Calculated properties

* ordered Mg0.25Zn0.75Se (P-43m, cubic), Ir on the Mg site, an ordered alloy: r²SCAN distance from the Ir atom to its nearest neighbour, Se (charge 0) 2.49 Å, displacement of the Ir atom from the lattice site (charge 0) 0.00 Å, distance from the Ir atom to its nearest neighbour, Se (charge -1) 2.44 Å, displacement of the Ir atom from the lattice site (charge -1) 0.33 Å